Computed values

Formula  Symmetry  Case  Method  Remark  Result
Mo3Si  Pm-3n  rhodium impurity atoms dissolved, chemical potentials bounded by the elemental phases or spontaneous vacancy formation, competing compounds not considered  optB86b-vdW on r2SCAN geometries  not checked against measurements  Q_int (equilibrium, Mo-rich, from the most stable site) 6.67 eV; Q_int (equilibrium, Si-rich, from the most stable site) 6.36 eV
Si0.5Ge0.5(100), with OH on each dimer's Si and H on its Ge, on alternate sides of the row  -  band of the symmetric Si-C stretch of CH3 bonded to Si (mixed with the symmetric Si-O stretch of O bonded to two Si; the lower in wavenumber of 2 such; one mode per cell) at the reacting site after the step O-H* + SiMe3(NMe2) → O-SiMe3* + HNMe2, 1.2 nm² cell  rev-vdW-DF2  one random arrangement of the alloy; the product may have lower forms  harmonic frequency ω 551 cm-1